DFT results

Q: What does PBEsol ΔSCF on r2SCAN+rVV10 geometries give for a C atom (in C8H20N2OTa; bonded to N and 3 C) of the adsorbed product of the step O-Ta(NtBu)(NEt2)2* + H2O → O-Ta(NtBu)(NEt2)(OH)* + HNEt2 (earlier: Ta(NtBu)(NEt2)3 binds at O-H and loses NEt2 as HNEt2) on a-Ta2O5 with OH coverage of 4.7 nm⁻² (coverage = 0.79/nm2) (remark: its lab check passed, but had no case like this; one small patch, and a learned potential made the glass; the surface is metastable, as it has a lower form; the product may have lower forms)?
A: The C 1s binding energy (referenced to the vacuum level of the adsorbate-free surface, calibrated to one measured line) is 290.44 eV.

Q: What does PBEsol ΔSCF on r2SCAN+rVV10 geometries give for a C atom (in C4H10AlO; bonded to H, O and 2 C) of the adsorbed product of the step AlMe2(OiPr) → AlMe(OiPr)* + Me* on bare W(110) (coverage 0.88 per nm²) (remark: its lab check passed, but had no case like this; the product may have lower forms)?
A: The C 1s core-level binding energy (CLBE, Fermi-level reference, aligned to one measured peak) is 286.28 eV.

Q: What does PBEsol ΔSCF on r2SCAN+rVV10 geometries give for a C atom (in C5CrO5; bonded to O and Cr; one of 5 alike) of the adsorbed product of the step Cr(CO)6 → Cr(CO)5* + CO on β-Si3N4(0001) (6.0 NH2/nm², 6.0 NH/nm²) (coverage = 0.67/nm2) (remark: its lab check passed, but had no case like this; the product may have lower forms; less sure, as electrons probably drifted into a level that the hole pulls down)?
A: The C 1s binding energy (referenced to the vacuum level of the adsorbate-free surface, calibrated to one measured line) is 290.84 eV.

Q: What does PBEsol ΔSCF on r2SCAN+rVV10 geometries give for a C atom (in C5HF6O2; bonded to O and 2 C; one of 2 alike) of reacted hexafluoroacetylacetone (enol) (split into C5HF6O2 (on In) and H (on O)) on In2O3(111) (bixbyite, hydroxylated, bridging OH: 3.4 nm⁻²) (coverage = 0.56/nm2) (remark: its lab check passed, but had no case like this; other products may be lower; less sure, as electrons probably drifted into a level that the hole pulls down)?
A: The C 1s binding energy (referenced to the vacuum level of the adsorbate-free surface, calibrated to one measured line) is 291.65 eV.

Q: What does PBEsol ΔSCF on r2SCAN+rVV10 geometries give for a C atom (bonded to N and 2 C) of intact adsorbed benzotriazole on clean Co(0001) (coverage = 1.19/nm2) (remark: its lab check passed, but had no case like this)?
A: The C 1s core-level binding energy (CLBE, Fermi-level reference, aligned to one measured peak) is 285.89 eV.

Q: What does HSE06 ΔSCF on r2SCAN+rVV10 geometries give for a C atom (in CH2O; bonded to 2 H and O, and to Si of the surface) of reacted HCHO (inserted into a surface Si-Si bond) on Cl/Si(100)-(2×1) (1 ML, one Cl per dimer atom) (coverage = 0.85/nm2) (remark: other products may be lower)?
A: The C 1s binding energy (referenced to the vacuum level of the adsorbate-free surface, calibrated to one measured line) is 291.00 eV.

Q: What does PBEsol ΔSCF on r2SCAN+rVV10 geometries give for a C atom (bonded to 3 H and C; 5.2 Å above the adsorbate-free surface's top heavy atom; one of 3 alike) of intact adsorbed Hf(NEtMe)4 on a-Al2O3 with OH coverage of 7.2 nm⁻² (coverage = 0.45/nm2) (remark: its lab check passed, but had no case like this; one small patch, and a learned potential made the glass; the surface is metastable, as it has a lower form; at best metastable, as a reacted form is lower)?
A: The C 1s binding energy (referenced to the vacuum level of the adsorbate-free surface, calibrated to one measured line) is 290.12 eV.

Q: What does PBEsol ΔSCF on r2SCAN+rVV10 geometries give for a C atom (bonded to 3 H and N; one of 6 alike) of intact adsorbed SiH(NMe2)3 on fluorinated monoclinic HfO2(-111) with a surface F density of 18.3 × 10¹⁴ cm⁻² (coverage = 0.76/nm2) (remark: its lab check passed, but had no case like this; the surface is metastable, as it has a lower form; a bond of the surface opens)?
A: The C 1s binding energy (referenced to the vacuum level of the adsorbate-free surface, calibrated to one measured line) is 292.94 eV.

Q: What does r2SCAN ΔSCF on r2SCAN+rVV10 geometries give for a C atom (in C7H9; bonded to H and 2 C, and to Ir of the surface; C-C 1.49 to 1.50 Å, C-surface Ir 2.12 Å) of the adsorbed product of the step Ru(EtCp)2 → Ru(EtCp)* + EtCp* on clean Ir(111) (coverage = 0.98/nm2) (remark: its lab check passed, but had no case like this; the product may have lower forms)?
A: The C 1s core-level binding energy (CLBE, Fermi-level reference, aligned to one measured peak) is 283.86 eV.

Q: What does HSE06 ΔSCF on r2SCAN+rVV10 geometries give for a C atom (in C2H3O2; bonded to 3 H and C) of reacted acetic acid (split into C2H3O2 (on Zr) and H (on O)) on hydroxylated monoclinic ZrO2(001) surface (7.5 bridging OH/nm²) (coverage = 0.93/nm2) (remark: its lab check passed, but had no case like this; other products may be lower)?
A: The C 1s binding energy (referenced to the vacuum level of the adsorbate-free surface, calibrated to one measured line) is 290.14 eV.

Q: What does r2SCAN ΔSCF on r2SCAN+rVV10 geometries give for a C atom (in C10H28GeO2SbSi2; bonded to 3 H and C; one of 2 alike) of the adsorbed product of the step O-Ge(OEt)3* + Sb(SiMe3)3 → O-Ge(OEt)2(Sb(SiMe3)2)* + SiMe3(OEt) (earlier: Ge(OEt)4 binds at O-H and loses OEt as EtOH) on silanol-terminated SiO2 (α-cristobalite, (101) face) with 4.9 single ≡Si–OH sites per nm² (coverage = 0.61/nm2) (remark: its lab check passed, but had no case like this; the product may have lower forms; less sure, as electrons probably drifted into a level that the hole pulls down)?
A: The C 1s binding energy (referenced to the vacuum level of the adsorbate-free surface, calibrated to one measured line) is 290.31 eV.

Task: estimate the PBEsol ΔSCF on r2SCAN+rVV10 geometries result for a C atom (bonded to 3 H and Al; one of 2 alike) of intact adsorbed AlMe2Cl on a-Si2N2O whose surface holds 1.7 NH2, 3.4 OH and 3.4 NH per nm² (coverage = 0.85/nm2) (remark: its lab check passed, but had no case like this; one small patch, and a learned potential made the glass; the surface is metastable, as it has a lower form).
Answer: C 1s binding energy (referenced to the vacuum level of the adsorbate-free surface, calibrated to one measured line) 288.01 eV